tetragonal Mn₃Al (I4/mmm, #139) by DFT-r2SCAN => net spin moment 0.5 μ_B/atom